DFT results

We ran DFT-LDA on Y3RhZn2 in P4/mmm, no. 123 and found that its density of states within about 0.2 eV of the Fermi energy is 0.735 states/eV per atom.
We ran r2SCAN+rVV10+SOC on Hf2Sn in I4/mcm, no. 140 (lattice fixed to that of Hf2Ge) and found that its density of states within about 0.2 eV of the Fermi energy is 0.291 states/eV per atom.
We ran WC on IrAgCu2Al4 in Cmm2 and found that its density of states within about 0.2 eV of the Fermi energy is 0.285 states/eV per atom.
When Pt2Mo-type VNi2 (+3% [001] uniaxial strain, lateral dimensions fixed) is calculated with DFT (r2SCAN), the density of states within about 0.2 eV of the Fermi energy is 0.820 states/eV per atom, the Fermi velocity averaged over the Fermi surface is 3.597 10⁵ m/s, the energy relative to the unstrained structure is 11.83 meV/atom and the uniaxial normal stress (compression negative) is 10.85 GPa.